{"compound": "clean Mo(110)", "system": "surface Mo atom (bonded to 10 Mo, and to 3 C of the adsorbate; level with the adsorbate-free surface's top heavy atom) beside intact adsorbed PhSH, adsorption density 0.89 nm⁻²", "method": "RPBE ΔSCF on r2SCAN+rVV10 geometries", "remark": "its lab check passed, but had no case like this; at best metastable, as a reacted form is lower", "E_B(Mo 3d5/2) (E_F = 0, calibrated to one experimental line) [eV]": 227.70, "Mo 3d5/2 CLS relative to the substrate component [eV]": -0.20}